C15 Fe2Zr(100) surface (Fd-3m), terminated by half a layer of Zr over 2 Fe by r2SCAN => tensile surface stress averaged over directions 1.6 N/m
Ni2CaAs2(101) surface (I4/mmm), terminated by half a layer of Ca over Ni by r2SCAN => tensile surface stress averaged over directions 0.7 N/m
Sc2AsS(0001) surface (R-3m), terminated by half a layer of S over Sc by r2SCAN => tensile surface stress averaged over directions -0.3 N/m
Al2Ca3P4(110) surface (C2/c), terminated by AlP over Ca by r2SCAN => tensile surface stress averaged over directions 0.9 N/m
Y2Fe2Si2C (C2/m), (100) surface, ending in half a plane of C over Y by r2SCAN => tensile surface stress averaged over directions 1.3 N/m
Zr3Ru4In (R-3m), (01-12) surface, ending in half a plane of Zr over 2 Ru by r2SCAN => tensile surface stress averaged over directions 1.3 N/m
CeLi2P2(10-11) surface (P-3m1), terminated by Li over P by r2SCAN => tensile surface stress averaged over directions 0.9 N/m
Tl2PdEu(010) surface (Cmcm), terminated by Eu over 2 Tl by r2SCAN => tensile surface stress averaged over directions 0.6 N/m
BeAg2SiSe4(110) surface (I-4), terminated by half a layer of AgBe over Se by r2SCAN => tensile surface stress averaged over directions -0.1 N/m
CuNa2As(110) surface (Cmcm), terminated by Na over As by r2SCAN => tensile surface stress averaged over directions 0.2 N/m
Cu2MgSiS4 (Pmn21), (010) surface, ending in 2 S over 2 Cu by r2SCAN => tensile surface stress averaged over directions 0.2 N/m
A15 GaV3(111) surface, terminated by half a layer of Ga over 3 V by r2SCAN => tensile surface stress averaged over directions 1.0 N/m
V2O5H2(001) surface (C2/m), terminated by H over O by r²SCAN+U+rVV10 => tensile surface stress averaged over directions -0.4 N/m
ScNiSi3 (Cmmm), (131) surface, ending in NiSi3 over 2 Sc by r2SCAN => tensile surface stress averaged over directions 0.3 N/m
GaZnAgS3(010) surface (Cm), terminated by GaZnAgS3 over GaZnAgS3 by r2SCAN => tensile surface stress averaged over directions 0.6 N/m
Ru2Ho3Ge3(010) surface (Cmcm), terminated by 2 Ho over 2 Ge by r2SCAN => tensile surface stress averaged over directions 0.8 N/m
HfS3(170) surface (Cmcm), terminated by S over S, Hf, S, S, S, S, Hf, S and Hf by r²SCAN+rVV10 => tensile surface stress averaged over directions 0.2 N/m
TiAs (P63/mmc), (10-10) surface, ending in As (out of Ti2As) over 2 Ti (out of Ti2As) and 2 As by r2SCAN => tensile surface stress averaged over directions 1.0 N/m
CdSiAs2(001) surface (P-4m2), terminated by half a layer of Cd over As by r2SCAN => tensile surface stress averaged over directions 0.0 N/m
Mg3Ba2Si4(001) surface (C2/m), terminated by Si over Ba by r2SCAN => tensile surface stress averaged over directions 1.3 N/m
Ga2AuSc2(201) surface (P4/mbm), terminated by Ga over Sc by r2SCAN => tensile surface stress averaged over directions 0.6 N/m
luzonite-type Ga3InAs4(100) surface, terminated by half a layer of Ga over 2 As by r²SCAN+rVV10 => tensile surface stress averaged over directions 0.1 N/m
Zn2Co2La3(001) surface (C2/m), terminated by La over Zn by r2SCAN => tensile surface stress averaged over directions 0.3 N/m
In4Rh2Sc5(010) surface (Pbam), terminated by half a layer of Sc over In by r2SCAN => tensile surface stress averaged over directions 0.8 N/m
Pd8Co(110) surface (I4/mmm), terminated by 3 Pd over CoPd2 by r2SCAN => tensile surface stress averaged over directions 1.8 N/m
Ni2Co(011) surface (Immm), terminated by Ni over Co by r2SCAN => tensile surface stress averaged over directions 2.1 N/m
Ag3AsSe3(11-20) surface (R3c), terminated by Ag over AgSe by r2SCAN => tensile surface stress averaged over directions -0.6 N/m
Y3AlC3 (Pmma), (210) surface, ending in Y3AlC3 over Y3AlC3 by r²SCAN+rVV10 => tensile surface stress averaged over directions 1.0 N/m
AlB2(0001) surface (P6/mmm), terminated by half a layer of Al over 2 B by r2SCAN => tensile surface stress averaged over directions 1.3 N/m
tr3-CaSi2(10-11) surface, terminated by Si over Ca by r2SCAN => tensile surface stress averaged over directions 0.5 N/m
Rh3DyB2(0001) surface (P6/mmm), terminated by half a layer of DyB2 over 3 Rh by r2SCAN => tensile surface stress averaged over directions -2.2 N/m
TaTi5O12(010) surface (C2/m), terminated by 3 O over Ti5TaO6 by r2SCAN => tensile surface stress averaged over directions 2.1 N/m